Simulation summary

w-AlN with 6.25% Hf and 2.08% compensating vacancies on the cation sublattice, (0001) film, +3% biaxial strain, one Al44Hf3N48 SQS
functional: r2SCAN+rVV10
density ρ: 3.751 g/cm^3
effective IR-active phonon frequency for E ⊥ c: 608 1/cm
effective frequency of polar phonons polarized along c: 537 1/cm

tetragonal (P42/nmc) HfO2 with Ti on 12.5% of the cation sites, clamped to the polar phase's (111) plane at 0% biaxial strain, in its own lowest orientation, one quasi-random Hf28Ti4O64 cell
functional: r2SCAN+rVV10
remark: the tetragonal cell is distorted, and is tetragonal only on average
density ρ: 9.749 g/cm^3
effective polar phonon frequency ω_eff: 255 1/cm

t-HfO2:Sc (P42/nmc) with 6.25% Sc on the cation sublattice and 1.56% charge-compensating V_O on the O sublattice, lattice-matched to the polar phase's (111) plane under -1% biaxial strain, own minimum-energy orientation, cation disorder from a single Hf30Sc2O63 SQS
functional: r2SCAN+rVV10
remark: the tetragonal cell is distorted, and is tetragonal only on average
density ρ: 10.123 g/cm^3
effective polar phonon frequency ω_eff: 239 1/cm

solid Co(C8H7F3NO2)2 (C8H7F3NO2 has SMILES Cc1nc(C=C([O-])C(F)(F)F)oc1C), molecular crystal, SG P21/c, 4 f.u./primitive cell
functional: rev-vdW-DF2
density ρ: 1.703 g/cm^3
unique-axis length: 11.475 Å

polar orthorhombic (Pca21) ZrO2 with Ce on 6.25% of the cation sites, (001) film at +2% biaxial strain, one quasi-random Zr30Ce2O64 cell
functional: r2SCAN+rVV10
density ρ: 5.933 g/cm^3
effective polar phonon frequency ω_eff: 277 1/cm

glassy Y2O3
functional: r2SCAN+rVV10
remark: a learned potential made the glass
density (ρ): 5.17 g/cm^3

wurtzite GaN alloyed with Mg and Ti at 25% and 25% of the cation sites, respectively, fully relaxed Ga24Mg12Ti12N48 supercell, one special quasi-random structure
functional: r2SCAN+rVV10
density ρ: 4.683 g/cm^3
effective IR-active phonon frequency for E ⊥ c: 550 1/cm
effective frequency of polar phonons polarized along c: 502 1/cm

monoclinic HfO2 (P21/c) alloyed with Al and Ta at 12.5% and 12.5% of the metal sites, respectively, fully relaxed Hf24Al4Ta4O64 supercell, one special quasi-random structure
functional: r2SCAN+rVV10
density ρ: 9.580 g/cm^3
effective polar phonon frequency ω_eff: 341 1/cm